According to optB86b-vdW, a 4-layer stack of GaS in AbbA BaaB AbbA BaaB stacking (sites lettered from the bottom, anions in capitals) (remark: not checked against measurements) has a spacing between the facing atomic planes of layers 1 and 2 (from the bottom) of 3.151 Å, a spacing between the facing atomic planes of layers 2 and 3 (from the bottom) of 3.145 Å and a spacing between the facing atomic planes of layers 3 and 4 (from the bottom) of 3.151 Å.